{"compound": "SmPtSb", "space_group": "F-43m", "method": "DFT-r2SCAN", "cell volume per atom [Å³ per atom]": 24.7}
{"compound": "Pd5Au2Hg2Sb", "space_group": "Cmmm", "system": "(010) surface", "method": "RPBE", "RPBE ΔE_ads(*O) [eV]": 2.61, "ΔE_OOH* (RPBE) [eV]": 4.30, "ΔE_O* − ΔE_OOH* from RPBE [eV]": -1.69}
{"compound": "Ni-Ag-Au compound NiAg4Au11", "space_group": "I4/mmm", "method": "DFT-r2SCAN", "density [g/cm³]": 16.20, "energy above the lowest-energy combination of other phases [meV atom⁻¹]": 38, "cohesive energy per atom [eV/atom]": 3.38, "DOS at EF [per eV per atom]": 0.27}
{"compound": "KMg2(BF4)F4", "space_group": "P21/m", "method": "DFT-r2SCAN", "shear modulus [GPa]": 20, "Young's modulus E [GPa]": 51}
{"compound": "6H-SiC", "method": "DFT-r2SCAN", "conduction-band effective mass [m0]": 0.50, "observed": "electron mass = 0.69 m_e (6H)"}
{"compound": "CuGeAsS", "space_group": "R3m", "method": "DFT-HSE06", "formation energy [eV/atom]": -0.28}
{"compound": "RuTeSe", "space_group": "Pmn21", "method": "DFT-r2SCAN", "ε∞ (r2SCAN)": 17.00}
{"compound": "Li-Ta-Ru compound LiTa3Ru4", "space_group": "I4/mmm", "system": "(116) slab", "method": "DFT-r2SCAN", "work function [eV]": 4.17}
{"compound": "Cu2HgSiSe4", "space_group": "I-42m", "system": "H_i center", "method": "the study of a defect (r2SCAN, against HSE06's band edges)", "defect formation energy (DFE) with EF at the center of the band gap, under defect-favoring growth conditions [eV]": 1.48}
{"compound": "RhCuAl2", "space_group": "Fm-3m", "method": "r2SCAN+rVV10", "shear modulus [GPa]": 63, "Young's modulus E [GPa]": 169}
{"compound": "HfCoAuZn", "space_group": "I-4m2", "method": "DFT-r2SCAN", "cell volume per atom [Å³ per atom]": 15.8}
{"compound": "Be2GeSiN4", "space_group": "I-4", "method": "DD-r2SCANH with spin-orbit coupling", "calculated band-gap energy [eV]": 5.58}
{"compound": "BaSr2GeO5", "space_group": "I4/mcm", "method": "DFT-r2SCAN", "self-trapping energy for holes [eV]": 0.60, "position of the hole polaron level relative to the valence band edge [eV]": 1.58}
{"compound": "Mn-Fe-Sn compound Mn2FeSn3", "space_group": "Cmmm", "method": "DFT-r2SCAN", "shear modulus [GPa]": 49, "Young's modulus E [GPa]": 121}
{"compound": "copper zinc phosphide (Cu17ZnP9)", "space_group": "I-4m2", "system": "(301) slab", "method": "DFT-r2SCAN", "γ_surf [J/m^2]": 0.76}
{"compound": "TlInTeO6", "space_group": "P321", "system": "(01-11) surface", "method": "r2SCAN+rVV10", "remark": "may be polar", "γ_surf [J/m^2]": 1.35}